Computed values

LiLa2AuO6 in P21/c by PBE => theoretical band gap E_g 1.85 eV
Si2O3Br2 in R3 by r²SCAN+rVV10 => theoretical density 3.05 g cm⁻³, ΔE vs. competing phases 37 meV atom⁻¹, cohesive energy 5.26 eV per atom